When orthorhombic Cs2HgS2 (Pbam, orthorhombic) (+1.2% biaxial strain in the (010) plane) is calculated with PBEsol, the longest Cs bond length in the first coordination shell is 4.578 angstrom and the lattice strain Δd/d0 of the (010) planes is -1.096 %.